DFT results

Cd4S3Se (Pm, no. 6)
functional: HSE06+D3(BJ)-ATM
calculated band gap: 1.83 eV

CuGaSeTe (I212121, no. 24)
functional: revPBE
volume: 26.6 Å³/atom